DFT results

When the etch step HCl(g) → Cl (on 3 Ag) + H (on 3 Ag) (HCl breaking its H-Cl bond) on adsorbate-free Ag(111) (1.15 nm² surface cell) is calculated with transition-state theory on rev-vdW-DF2//r2SCAN+rVV10 (remark: not checked against measurements), the log10 of the pseudo-first-order rate constant in s⁻¹ per free site, from the gas at 1 Torr and 25 °C is -0.5, the log10 of the pseudo-first-order rate constant in s⁻¹ per free site, from the gas at 1 Torr and 250 °C is 1.4, the log10 of the pseudo-first-order rate constant in s⁻¹ per free site, from the gas at 1 Torr and 600 °C is 2.6, the lg(k/s⁻¹) at 25 °C, reactant already adsorbed is 5.1 and the lg(k/s⁻¹) at 250 °C, reactant already adsorbed is 8.0.

When HNMe2 adsorbed on Si0.5Ge0.5(100)-(2×1), with one H on each dimer atom (adsorbed without dissociation, 0.82/nm²) is calculated with RPA@PBEsol//r2SCAN+rVV10 (remark: not checked against measurements; one random arrangement of the alloy), the adsorption energy, negative when adsorption is favourable is -0.25 eV.

When an oxygen-for-phosphorus substitution (O_P) in InP (charge state -1) is calculated with HSE06 hybrid DFT (remark: from a small supercell, whose images affect the defect strongly), the oxygen–indium distance for the 4 closest indium neighbors is 2.28 Å and the harmonic oxygen–indium stretch constant for the 4 closest indium atoms is 3.4 eV/Å².

We ran HSE06 on r2SCAN geometries on a Ga atom (bonded to 4 O; 2.59 Å from the defect) at an O vacancy holding two H (charge +2; as one H on metal and a hydroxyl; the missing O was bonded to 1 In, 1 Ga and 2 Zn; nearest metals In at 2.0 Å, Zn at 2.2 Å, Zn at 2.4 Å, Ga at 2.6 Å and Zn at 3.5 Å) in In-Ga-Zn oxide (amorphous, 1:1:2 metal atomic ratio) (remark: such values missed their lab check; a learned potential made the glass; includes a lasting rearrangement of the glass) and found that its gallium-71 quadrupolar coupling C_Q is 25.6 MHz.

We ran RPBE + dilute-defect thermodynamics with r2SCAN vibrations on an aluminum vacancy (V_Al) in ScAl (Pm-3m) (remark: the same calculation in r2SCAN missed its lab check on diffusion in compounds) and found that its log10 of the equilibrium defect concentration per lattice site at 400 °C in the stoichiometric crystal is -6.2, its base-10 logarithm of the equilibrium number of defects per lattice site at 400 °C in off-stoichiometric material with 0.2 at.% excess aluminum is -7.7 and its base-10 logarithm of the equilibrium number of defects per lattice site at 400 °C in off-stoichiometric material with 0.2 at.% excess scandium is -4.9.

We ran r2SCAN+rVV10 on the reaction O-H* + SiH3(NiPr2) → O-SiH2(NiPr2)* + H2 (first ligand exchange) on OH-functionalized amorphous SiO2 (4.1 groups/nm²) (1.45 nm² supercell) (remark: this method missed its lab check on barriers; one patch of a glass that a learned potential made) and found that its E(TS) − E(adsorbed reactants) is 1.45 eV, its transition state energy ETS referenced to the non-interacting reactants is 0.50 eV and its ΔE‡_rev (adsorbed products → TS) is 1.94 eV.

When a Zn atom (neighbours O at 2.01, 2.04, 2.05, 2.19 and 2.33 Å; nearest metal Zn at 2.93 Å; 2.93 Å from the defect) at interstitial H (charge +1; as a hydroxyl; nearest metals Ga at 2.4 Å, Zn at 2.5 Å, Zn at 2.8 Å, Zn at 2.9 Å and Zn at 2.9 Å) in In-Ga-Zn oxide (amorphous, 1:3:2 metal atomic ratio) is calculated with HSE06 ΔSCF on r2SCAN geometries (remark: not checked against measurements; a learned potential made the glass; without the cell's charged background, about 0.2 eV higher per unit of positive charge), the XPS chemical shift ΔEb of the Zn 2p level relative to its mean in the defect-free film is 0.51 eV.

When the third transition state in the aqueous cleavage of the Si-O bond of Si(OH)3-OSiH3 (a cluster model of SiO2) by HF (2 further explicit waters, etchant at 1 mol/L, associative path; at this point: Si-O breaks) is calculated with ωB97M-V/SMD//B3LYP-D4, the Si-O WBO (bond to leaving group) is 0.25, the central Si atomic charge (IAO) is 1.94 e and the intrinsic atomic orbital (IAO) charge of the departing oxygen is -0.86 e.

When Na on Sn's site in α-SnO (P4/nmm) is calculated with r2SCAN+rVV10, the minimum Na–O interatomic distance in charge state -1 is 2.28 Å and the Na dopant offset from the lattice site at q = -1 is 0.15 Å.

We ran ωB97X-D3(BJ) on gaseous IrCp(C2H4)(CO)⁻ (doublet, anion of: carbonyl(cyclopentadienyl)(ethylene)iridium) (remark: the ion is at best metastable) and found that its Hirshfeld spin population on the ethylene ligand is 0.01 and its unpaired spin population on the carbon monoxide ligand from Hirshfeld analysis is 0.58.

When the reaction Ru(acac)2(CO)2 → Ru(acac)2(CO)* + CO* (Ru(acac)2(CO)2 = bis(acetylacetonato)dicarbonylruthenium) at a full inhibitor layer of aniline (bound by aniline → C6H6N* + ½ H2; 1.9 per nm²) on bare ruthenium(0001) (at a gas pressure of 10 Pa, in a 1.57 nm² simulation cell) is calculated with transition-state theory on r2SCAN+rVV10 (remark: not checked against measurements; the product can fall back, so it assumes a further step that takes 1 s; with estimated vibrations), the log10 of the net rate per site in s⁻¹ at 150 °C, ignoring competing reactions is 0.6, the log10 of the net rate per site in s⁻¹ at 250 °C, ignoring competing reactions is 0.7 and the log10 of the net rate per site in s⁻¹ at 350 °C, ignoring competing reactions is 0.7.

When HfO2 with the tetragonal P42/nmc structure (in-plane cell vectors of the polar phase's (011) plane scaled by +2% biaxial strain, own orientation of lowest energy) is calculated with DFT-LDA (remark: the same calculation in r2SCAN+rVV10 missed its lab check; the tetragonal cell is distorted, and is tetragonal only on average), the one third of the trace of the static dielectric tensor at fixed strain is 28.6, the ε⊥ at constant strain (4-fold axis in-plane) is 33.9, the lowest principal static dielectric constant at constant strain is 18.2, the ε2^S (static, ε1^S ≤ ε2^S ≤ ε3^S, principal values) is 33.7 and the largest principal static dielectric constant at fixed strain is 33.9.

When the reaction O-H* + Hf(NMe2)4 → O-Hf(NMe2)3* + HNMe2 (Hf(NMe2)4 = tetrakis(dimethylamido)hafnium) at a full inhibitor layer of pyridine (bound by pyridine + H* → C5H6N*; 1.4 per nm²), less one molecule per cell, on a-TiO2 slab with 4.1 surface OH per nm² (at a gas pressure of 10 Pa, in a 1.46 nm² simulation cell) is calculated with transition-state theory on HSE06-D3(BJ)//r2SCAN+rVV10 (remark: not checked against measurements; from a constrained structure, not a true saddle; one patch of a glass that a learned potential made; with estimated vibrations), the log10 of the net rate per site in s⁻¹ at 150 °C, ignoring competing reactions is 4.1, the log10 of the net rate per site in s⁻¹ at 250 °C, ignoring competing reactions is 4.1 and the log10 of the net rate per site in s⁻¹ at 350 °C, ignoring competing reactions is 4.0.

We ran rev-vdW-DF2 on the reaction Co(acac)3* → Co(CH3C(O)CHC(CH2)O)(acac)2* + H* on Co/Si-terminated CoSi(100) (acac: acetylacetonate) (remark: this method missed its lab check) and found that its ETS − EIS, with the adsorbed reactant as initial state is 0.73 eV and its saddle-point energy with respect to the gaseous reactant is -1.43 eV.

When an isolated pair of neutral Al and Br atoms (lowest electronic state found, relative to the separate atoms) is calculated with scalar-relativistic MP2 (remark: not checked against measurements), the interaction energy ΔE_int at 0.2 Å is 8662.6 eV, the interaction energy ΔE_int at 0.25 Å is 5420.1 eV, the interaction energy ΔE_int at 0.3 Å is 3534.8 eV, the interaction energy ΔE_int at 0.35 Å is 2399.0 eV, the interaction energy ΔE_int at 0.4 Å is 1696.8 eV and the interaction energy ΔE_int at 0.45 Å is 1245.6 eV.

We ran HSE06 on r2SCAN geometries on an O atom (of a hydroxyl; neighbours Ga at 2.02 Å (which has 6 O), In at 2.23 Å (5 O), In at 2.48 Å (5 O); H at 0.981 Å; 0.98 Å from the defect) at interstitial H (charge +1; as a hydroxyl; nearest metals In at 2.3 Å, Ga at 2.4 Å, In at 2.5 Å, Ga at 2.6 Å and Ga at 2.9 Å) in amorphous form of InGaZnO4 (remark: such values missed their lab check; a learned potential made the glass) and found that its C_Q(¹⁷O) is -4.78 MHz and its η (EFG) is 0.28.

We ran HISS on a palladium-for-silicon substitution (Pd_Si) in 4H-SiC (P6_3mc) (at a hexagonal (h) Si lattice site, total spin moment 0 μB in the +2 charge state and 1 μB in the +1 charge state) (remark: such values missed their lab check) and found that its relaxation energy in charge state +2, from the equilibrium geometry of charge state +1 is 0.30 eV, its Huang–Rhys factor in charge state +2, starting from the geometry of charge state +1 is 5.1, its effective phonon energy at charge +2, +2/+1 configuration coordinate is 50 meV, its relaxation energy in charge state +1, from the equilibrium geometry of charge state +2 is 0.33 eV, its Huang–Rhys factor in charge state +1, starting from the geometry of charge state +2 is 5.3 and its effective phonon energy at charge +1, +2/+1 configuration coordinate is 52 meV.

We ran HSE06 hybrid DFT on one H atom captured in an O vacancy in a-InGaZnO_x (In:Ga:Zn = 2:3:1) (average over sites, Fermi energy at the conduction band bottom, with respect to ½O2 and ½H2) (remark: a learned potential made the glass; not checked against measurements) and found that its energy of formation for charge state +1 is 3.28 eV.

We ran RPBE on rescaled r2SCAN geometries on an interstitial nitrogen atom (N_i) in CuAl2 (I4/mcm) (energetically favored site, nitrogen surrounded by 4 Al, supplied by NH3 decomposition giving off H2) (remark: not checked against measurements) and found that its solution energy without ZPE correction is 0.02 eV and its ZPE-corrected solution energy (ZPE from r2SCAN) is -0.38 eV.

When an individual oxygen atom on a bare (0001)-oriented alpha-Al2O3 substrate is calculated with r2SCAN+rVV10, the adatom–O bond length (shortest) at the lowest-barrier diffusion transition state is 1.52 Å, the zTS − z_top(clean) for the lowest-barrier hop is 1.28 Å, the net Bader charge at the saddle point of the lowest-energy hopping path is -0.62 e and the absolute Hirshfeld spin moment of the adatom at the saddle point of the easiest hop is 0.00 μ_B.

When the reaction Ni(dmap)* → Ni(CH3N(CH3)CHCH(CH3)O)* + H* on Si-terminated NiSi2(111) (dmap: 1-dimethylamino-2-propoxide) is calculated with rev-vdW-DF2 (remark: the barrier may be too low, as DFT didn't follow the whole path), the r(C···H) of the scissile bond in the transition structure is 1.53 Å, the magnitude of the imaginary vibrational wavenumber at the saddle point, slab kept rigid is 843 cm⁻¹, the Q_ads^TS (Bader, net) is -0.60 e and the change in forward activation energy on including zero-point energy is -0.18 eV.

We ran r2SCAN meta-GGA on sodium impurity atoms dissolved in TaSi2 (P6_222) (chemical potentials bounded by the elemental phases or spontaneous vacancy formation, competing compounds not considered) (remark: this method missed its lab check) and found that its equilibrium activation energy for diffusion by the Si vacancy mechanism, relative to its most stable site (Ta-rich limit) is 2.26 eV and its equilibrium Ea for Si-vacancy-assisted diffusion from the ground-state site, Si-rich is 3.48 eV.

We ran harmonic transition-state theory on r2SCAN+rVV10//rev-vdW-DF2 on SiBr2CH3* dissociation to CH3* and SiBr2* on the silicon-terminated (021) surface of C49-phase TiSi2 (a < c < b setting) (remark: the same calculation in rev-vdW-DF2 missed its lab check on barriers; a lower path, on which other bonds change too, may exist) and found that its log₁₀ of the forward rate constant kf (s⁻¹) at 200 °C is -3.8, its log₁₀ of the forward rate constant kf (s⁻¹) at 300 °C is -0.9, its log₁₀ of the forward rate constant kf (s⁻¹) at 400 °C is 1.1 and its log10 of the reverse reaction rate per site in s⁻¹ at unit coverages and 300 °C is -4.1.

We ran optB88-vdW//rev-vdW-DF2 on an adlayer of CO on Si-terminated tetragonal WSi2(112) (1.24 nm² cell) (remark: not checked against measurements; the surface itself rearranges; at best metastable in rev-vdW-DF2; lies above a mixture of thinner and denser layers in rev-vdW-DF2) and found that its mean adsorption energy (per adsorbate, negative for favorable adsorption) at a surface density of 9.6 nm⁻² is -0.64 eV.

We ran r2SCAN+rVV10//rev-vdW-DF2 on the reaction Al(N(CH3)2)(Cp)* → Al(Cp)* + N(CH3)2* on Al-terminated Al3Ti(110) (remark: the same calculation in rev-vdW-DF2 missed its lab check) and found that its ETS − EIS, with the adsorbed reactant as initial state is 0.96 eV.

When Ni on Te's site in free-standing monolayer 2H-MoTe2 is calculated with rev-vdW-DF2 (remark: not checked against measurements), the formation energy when neutral (from fcc Ni and solid Te) is 2.64 eV.

We ran rev-vdW-DF2//PBE0-D3(BJ) on the gas-phase reaction SiH2(CH3)2 → SiH2CH3 + CH3 (remark: not checked against measurements) and found that its reaction enthalpy at 298 K is 361.5 kJ mol⁻¹.

When the reaction B-N + HF → B-F + H-N of one molecule with one B-N bond in amorphous SiBCN containing 8 atomic percent hydrogen (modeled as Si28B24N54C8H10) (at one 1.44 Å bond picked for a low transition state, with the attacked B bonded to 3 N, and the leaving N to 1 H, 1 B and 1 Si at angles of 116° and 118° to the bond) is calculated with r2SCAN+rVV10 (remark: this method missed its lab check on reaction energies; the glass is a bond-switching model; this glass's gap and easiest reactions may be those of defects; the attacked bond doesn't fully break), the change in Gibbs free energy on reaction at 1 bar per gaseous species and 25 °C is -0.52 eV, the change in Gibbs free energy on reaction at 1 bar per gaseous species and 400 °C is 0.07 eV and the change in Gibbs free energy on reaction at 1 bar per gaseous species and 900 °C is 0.85 eV.

We ran r2SCAN meta-GGA on polar orthorhombic (Pca21) HfO2 with Ta on 6.25% of the cation sites and N on 3.12% of the anion sites (stress-free, one quasi-random Hf30Ta2O62N2 cell, uniform polarization reversal with the polar and spacer layers swapping roles) (remark: not checked against measurements) and found that its activation barrier for ferroelectric switching is 56.1 meV per formula unit, its relative energy of the reversed state (initial state = 0, dopants not redistributed) is 8.4 meV per formula unit and its ferroelectric polarization Ps along c, half of the total reversal 2P_s is 52.6 μC/cm².

When gaseous Nb(NH2)2⁺ (triplet, cation of: diamidoniobium) is calculated with B2GP-PLYP-D3(BJ)//ωB97X-D3(BJ) (remark: the singlet is spin-contaminated, so the true gap is probably about twice this), the singlet–triplet splitting ΔEST (singlet minus triplet, no ZPE) is 0.26 eV.

When polar orthorhombic (Pca21) Hf0.5Zr0.5O2 with Gd on 12.5% of the cation sites and compensating vacancies on 3.12% of the O sites ((001) film at -2% biaxial strain, one quasi-random Hf14Zr14Gd4O62 cell) is calculated with r2SCAN+rVV10, the average Born effective charge of Gd is 4.02 e, the average Born effective charge of Hf is 5.18 e, the average Born effective charge of Zr is 5.29 e and the average Born effective charge of O is -2.62 e.

When the gas-phase reaction Ti(OiPr)4 + NH3 → Ti(NH2)(OiPr)3 + iPrOH is calculated with r2SCAN-D4//PBE0-D3(BJ) (remark: not checked against measurements; the saddle lies below the separated products; the barrier from the reactants' complex may be much higher), the ΔH^‡ at 298 K for one step, referenced to isolated reactants is 47.2 kJ mol⁻¹.